Calculated properties

Crystal, Space group, Functional, Calculated band gap [eV]
Rb2KTl3Cl6, "C2/m, #12", r2SCAN+rVV10, 3.98
TlAtO3, "R3m, #160", hybrid DFT (HSE06), 2.46
SrCaSi, "Pnma, #62", GW (G₀W₀@r2SCAN), 1.00
Cs2RbCoF6, Immm, hybrid DFT (HSE06), 4.17